Simulation summary

1. N-adatom-decorated InN(0001)-(2×2) covered with H apart from the reacting site, reaction C2H5* → C2H5(g) (desorption of a radical) at a surface N adatom, neighbouring In site occupied by H, cell area 1.30 nm²: HSE06-D3(BJ)//r2SCAN+rVV10 (remark: not checked against measurements) desorption energy 4.01 eV
2. GaSb (110) surface, otherwise clean, reaction C2H5* → C2H5(g) (desorption of a radical) at a surface Ga atom, with a bare neighbouring Sb atom, 1.58 nm² surface cell: r2SCAN+rVV10 (remark: not checked against measurements) desorption energy 1.33 eV
3. InAs (110) surface, otherwise clean, reaction H* → H(g) (desorption of a radical) at a surface In atom, with a bare neighbouring As atom, 1.57 nm² surface cell: r2SCAN+rVV10 (remark: not checked against measurements) desorption energy 1.39 eV